First-principles data

1. rhombohedral lithium tungsten technetium oxide Li2WTcO6 in R3: r2SCAN+U calculated min. direct gap 1.40 eV
2. orthorhombic rubidium lead bromide RbPbBr3 in Pnma: hybrid DFT (HSE06) calculated min. direct gap 3.80 eV
3. monoclinic intermetallic RuRh4Ga5 in C2/m: DFT (PBE) theoretical density 10.28 g/cm3, ΔE vs. competing phases -17 meV per atom, energy of cohesion 4.90 eV/atom, DOS(E_F) 0.22 per eV per atom
4. orthorhombic Li2CrCl2F2 in Fdd2, transition: Néel: r2SCAN+U fit to orders, Monte Carlo Néel temperature T_N from a fit to the energies of magnetic orderings 25 K
5. monoclinic lead indium tantalum oxide Pb2InTaO6 in P21/c: DFT (r2SCAN) heat of formation -2.08 eV/atom
6. rhombohedral manganese zirconium chloride MnZrCl6 in R3: r2SCAN+U mean atomic volume 27.6 Å3/atom
7. tetragonal iron fluoride FeF2 in I-42d: r2SCAN+U theoretical density 3.46 g/cm3, ΔE vs. competing phases 258 meV per atom; vs experimental value: FeF2 (rutile, P42/mnm): density 4.28 g/cm³
8. K2BaGeS4 in Cc: DFT (PBE) theoretical density 2.97 g/cm3, energy of cohesion 3.67 eV/atom